First-principles data

* Mg₂SnSiN₄ (I-4), indium on the silicon site (InSi), +3% (001) epitaxial strain, dopant fraction 1/4: GGA-PBEsol lattice parameter a 4.852 Å, unit-cell parameter c 8.701 Å, ⟨d⟩ from the doped site to its 4 NNs 2.116 Å, per-atom volume change ΔV/V_0 3.587 %
* L12 NbRu₃: GGA-PBE lattice parameter a 3.893 Å
* Ru4GeSi3 (R3): DFT-LDA lattice parameter a 6.630 Å, unit-cell parameter c 8.217 Å
* ordered AlP₀.₅Sb₀.₅ (P3m1), sulfur on the phosphorus site (SP), 1/9 substitution: GGA-PBEsol lattice parameter a 4.121 Å, unit-cell parameter c 6.709 Å, ⟨d⟩ from the doped site to its 4 NNs 2.506 Å, per-atom volume change ΔV/V_0 0.327 %
* CaZnO₂ (P3m1): GGA-PBEsol lattice parameter a 3.493 Å, unit-cell parameter c 16.34 Å
* InGaBAs₃ (P3m1): GGA-PBE lattice parameter a 3.950 Å, unit-cell parameter c 9.868 Å
* cuprite (Cu₂O), nitrogen on the oxygen site (NO), dopant: N, 12.5%: GGA-PBEsol lattice parameter a 4.217 Å, ⟨d⟩ from the doped site to its 4 NNs 1.790 Å, per-atom volume change ΔV/V_0 -0.415 %
* AgCuIn4 (I422): GGA-PBEsol lattice parameter a 6.774 Å, unit-cell parameter c 5.347 Å
* FeGeSi (Ima2): GGA-PBEsol lattice parameter a 4.809 Å, lattice constant b 5.692 Å, unit-cell parameter c 5.685 Å, crystallographic density D_x 6.682 g/cc, average nearest-neighbor distance 2.433 Å, shortest interatomic distance 2.405 Å
* Cd₃Se₂Te (P3m1): GGA-PBEsol lattice parameter a 4.401 Å, unit-cell parameter c 21.59 Å
* InGaS3 (R3c): DFT-LDA lattice parameter a 6.309 Å, unit-cell parameter c 16.88 Å, crystallographic density D_x 4.808 g/cc, average nearest-neighbor distance 2.410 Å, average distance d_avg from In to the 6 nearest atoms 2.584 Å
* ordered Si₀.₅Sn₀.₅ (P3m1), aluminum on the silicon site (AlSi) (site 2 of 4), dopant: Al, 6.25%: GGA-PBEsol lattice parameter a 4.198 Å, unit-cell parameter c 14.08 Å, ⟨d⟩ from the doped site to its 4 NNs 2.553 Å, per-atom volume change ΔV/V_0 0.696 %
* BaCd₂CSe (P3m1), iodine on the selenium site (ISe), (0001) biaxial strain ε_∥ = -1% (ordered-cell indexing), 1 of 6 sublattice sites: GGA-PBE lattice parameter a 4.233 Å, unit-cell parameter c 7.986 Å, ⟨d⟩ from the doped site to its 3 NNs 3.248 Å, per-atom volume change ΔV/V_0 2.487 %
* Sn₃S₂Se₃Te, phosphorus on the selenium site (PSe) (site 2 of 3) in a sheet, 1/9 substitution: GGA-PBE lattice parameter a 3.800 Å, lattice constant b 20.06 Å, distance between the outermost atomic planes 3.628 Å, ⟨d⟩ from the doped site to its 3 NNs 2.591 Å, change in the in-plane area per atom -1.263 %
* In2GaAlP4 (P1), Zn substituting for Ga, under -2% of biaxial strain in the (001) plane (on the ordered crystal's own axes), 1 in 4: GGA-PBEsol lattice parameter a 3.918 Å, lattice constant b 6.788 Å, unit-cell parameter c 7.049 Å, ⟨d⟩ from the doped site to its 4 NNs 2.343 Å, per-atom volume change ΔV/V_0 0.126 %
* ZrCoNiSi₂ (I-4m2), hafnium on the zirconium site (HfZr), 1/5 substitution: GGA-PBEsol lattice parameter a 3.706 Å, unit-cell parameter c 9.658 Å, ⟨d⟩ from the doped site to its 16 NNs 2.951 Å, per-atom volume change ΔV/V_0 -0.296 %